Computed values

r2SCAN+U predicts that MnAlIrO6 (P-31c, no. 163) has an ωp of 1.62 eV, an rms electron group velocity at EF of 1.94 ×10⁵ m/s, a bulk resistivity × electron mean free path of 43.3 ×10⁻¹⁶ Ω m², a minimum plasma energy ħω_p of 1.42 eV, a largest principal value of ωp of 1.96 eV and a resistivity × MFP along the best axis of 32.0 ×10⁻¹⁶ Ω m².

r2SCAN meta-GGA gives LaIr2SnGe (P4/nmm, no. 129) an ωp of 3.56 eV, an rms electron group velocity at EF of 4.07 ×10⁵ m/s, a bulk resistivity × electron mean free path of 17.2 ×10⁻¹⁶ Ω m², a minimum plasma energy ħω_p of 2.02 eV, a largest principal value of ωp of 4.12 eV and a resistivity × MFP along the best axis of 13.2 ×10⁻¹⁶ Ω m².

r2SCAN meta-GGA gives Mg2CuZn (Cmcm) an ωp of 6.08 eV, an rms electron group velocity at EF of 10.1 ×10⁵ m/s, a bulk resistivity × electron mean free path of 14.4 ×10⁻¹⁶ Ω m², a minimum plasma energy ħω_p of 5.08 eV, a largest principal value of ωp of 6.84 eV and a resistivity × MFP along the best axis of 12.1 ×10⁻¹⁶ Ω m².

r2SCAN meta-GGA gives BaPt2Ga2 (P21/c) an ωp of 2.55 eV, an rms electron group velocity at EF of 3.80 ×10⁵ m/s, a bulk resistivity × electron mean free path of 31.0 ×10⁻¹⁶ Ω m², a minimum plasma energy ħω_p of 1.87 eV, a largest principal value of ωp of 3.21 eV and a resistivity × MFP along the best axis of 21.8 ×10⁻¹⁶ Ω m².

r2SCAN meta-GGA gives Y3Pd12Bi (P4/mmm, no. 123) an ωp of 3.12 eV, an rms electron group velocity at EF of 4.74 ×10⁵ m/s, a bulk resistivity × electron mean free path of 26.5 ×10⁻¹⁶ Ω m², a minimum plasma energy ħω_p of 2.70 eV, a largest principal value of ωp of 3.32 eV and a resistivity × MFP along the best axis of 24.4 ×10⁻¹⁶ Ω m².

r2SCAN meta-GGA predicts that RbLiCmO3 (Cmcm, no. 63) has an ωp of 1.40 eV, an rms electron group velocity at EF of 2.18 ×10⁵ m/s, a bulk resistivity × electron mean free path of 65.8 ×10⁻¹⁶ Ω m², a minimum plasma energy ħω_p of 0.47 eV, a largest principal value of ωp of 2.17 eV and a resistivity × MFP along the best axis of 34.1 ×10⁻¹⁶ Ω m².

r2SCAN+rVV10 predicts that Ba3Ge2Bi2 (Immm, no. 71) has an ωp of 2.51 eV, an rms electron group velocity at EF of 4.45 ×10⁵ m/s, a bulk resistivity × electron mean free path of 39.8 ×10⁻¹⁶ Ω m², a minimum plasma energy ħω_p of 1.53 eV, a largest principal value of ωp of 3.40 eV and a resistivity × MFP along the best axis of 27.0 ×10⁻¹⁶ Ω m².

r2SCAN meta-GGA gives Mn2GaAl (P4/mmm) an ωp of 3.73 eV, an rms electron group velocity at EF of 4.65 ×10⁵ m/s, a bulk resistivity × electron mean free path of 17.7 ×10⁻¹⁶ Ω m², a minimum plasma energy ħω_p of 2.93 eV, a largest principal value of ωp of 4.95 eV and a resistivity × MFP along the best axis of 10.3 ×10⁻¹⁶ Ω m².